DFT results

## K3VO4 in I-42m, (100) surface, 13.9 Å film
hybrid DFT (HSE06) results
computed electronic band gap: 4.22 eV

## Ni<sub>6</sub>GeTe<sub>2</sub> in I4mm, No. 107
hybrid DFT (HSE06) results
remark: doubtful: it includes the strain energy of another functional's geometry
formation energy from the elements: -0.23 eV atom⁻¹

## Hg<sub>2</sub>ZnSe<sub>3</sub> in P3m1, No. 156, neutral mercury vacancy defect (site 1 of 2), supercell size: 24 atoms
DFT (r2SCAN) results
remark: doubtful: the moment doesn't fit the electron count, so bands are partly filled on this k-mesh
net spin magnetic moment per cell: 0.777 μ_B
maximum site-projected spin moment: 0.110 μ_B

## Ca3Cu2Mn2As4 in P-3m1, Zn substituting for As (3-fold site), 1 in 12
DFT (r2SCAN) results
remark: doubtful
net spin magnetic moment per cell: 0.951 μ_B

## Pd3In7 in Im-3m, Au substituting for Pd, 1 in 12
HISS results
remark: doubtful
electronic density of states near the Fermi level (within about 0.4 eV): 0.170 states/eV per atom

## ZnTa<sub>2</sub>N<sub>4</sub> in I4<sub>1</sub>/amd, No. 141, substitutional lithium on the zinc site, 1 out of 4
DFT (PBEsol) results
remark: doubtful
net spin magnetic moment per cell: 0.000 μ_B
maximum site-projected spin moment: 0.000 μ_B

## Ir<sub>4</sub>Sb<sub>3</sub>AsS<sub>4</sub> in R3, No. 146
hybrid DFT (HSE06) results
energy of mixing ΔE<sub>mix</sub> (reference states: IrSbS and IrAsS, both in space group P213): 24.81 meV atom⁻¹

## WIrRh(010) surface in P2<sub>1</sub>/m, No. 11, 8.7 Å thick film
MACE-MPA-0 (machine-learned potential) results
γ<sub>surf</sub>: 2.53 J/m^2